DFT results

With r2SCAN, we obtain for O trapped at a vacancy of C in Ta2C in P-3m1 (O next to 6 Ta) (remark: not checked against measurements) an interstitial O–vacancy binding energy without zero-point correction (positive = attractive) of 2.44 eV and an interstitial O–vacancy binding energy including zero-point energy (positive = attractive) of 2.49 eV. Calculations on one O atom captured by the C monovacancy in C1 Ti1 in Fm-3m, #225 (oxygen with 6 Ti in its first coordination shell) with PBEsol on rescaled r2SCAN geometries (remark: not checked against measurements) yield an interstitial O–vacancy binding energy without zero-point correction (positive = attractive) of 3.77 eV and an O–vacancy binding energy (relative to interstitial O, positive for attraction, with r2SCAN ZPE correction) of 3.78 eV. Calculations on O trapped at a vacancy of Si in Ti3SiC2 in P63/mmc (O next to 3 Ti) with r2SCAN (remark: not checked against measurements; the lowest interstitial has a host atom off its site, which may take a high barrier to reach) yield an interstitial O–vacancy binding energy without zero-point correction (positive = attractive) of 1.30 eV and an interstitial O–vacancy binding energy including zero-point energy (positive = attractive) of 1.30 eV.